Q: What does DFT (LDA) give for Pb2MgSe3 [P-3m1]?
A: The heat of formation is -0.72 eV/atom.

Q: What does DFT-PBE give for Tm6Co2In [Immm]?
A: The heat of formation is -0.30 eV/atom.

Task: estimate the r²SCAN+rVV10 result for AgAlTe2O8 [P2/c] (remark: doubtful: it includes the strain energy of another functional's geometry).
Answer: heat of formation -1.44 eV/atom

Task: estimate the r²SCAN+SOC result for ThGa2C [R-3m].
Answer: heat of formation 0.03 eV/atom

Task: estimate the DFT-PBEsol result for InGa3Al2P6 [Cm] (remark: doubtful: it includes the strain energy of another functional's geometry).
Answer: heat of formation -0.41 eV/atom

Task: estimate the LAK result for Mn2FeNi3 [Pmmm] (remark: doubtful: it includes the strain energy of another functional's geometry).
Answer: heat of formation 0.11 eV/atom

Q: What does PET-OMat-S (machine-learned potential) give for Mn3Zn [I4/mmm]?
A: The heat of formation is 0.08 eV/atom.

Q: What does DFT-r2SCAN give for IrRuNi2Si4 [Pm] (remark: doubtful: it includes the strain energy of another functional's geometry)?
A: The heat of formation is -0.56 eV/atom.

Q: What does optB88-vdW give for KLa2TaO6 [P21/c] (remark: doubtful: it includes the strain energy of another functional's geometry)?
A: The heat of formation is -3.46 eV/atom.

Q: What does WC give for GaY2N3 [P3m1] (remark: doubtful: it includes the strain energy of another functional's geometry)?
A: The heat of formation is -1.28 eV/atom.

Q: What does DFT-PBE give for CaCdZn4O6 [Cm]?
A: The heat of formation is -1.55 eV/atom.

Q: What does SevenNet-l3i5 (machine-learned potential) give for BaPbZrHfO6 [Pmm2]?
A: The heat of formation is -2.89 eV/atom.